When the Cl–vacancy complex (Cl(C)–V(Si)) in 4H-carborundum in P6_3mc (4H polytype, charge 0, spin 1/2, on the hexagonal site of C and the quasi-cubic site of Si, about C1 symmetry, nucleus: C with 4 Si at 1.88 to 1.90 Å, 2.91 Å from the atom with the most spin) is calculated with HSE06, the principal ¹³C hyperfine value (smallest in size) is 9.51 MHz, the principal ¹³C hyperfine value (middle in size) is 9.57 MHz, the principal ¹³C hyperfine value (largest in size) is 27.9 MHz and the core-polarization part of the isotropic ¹³C hyperfine coupling is -6.50 MHz.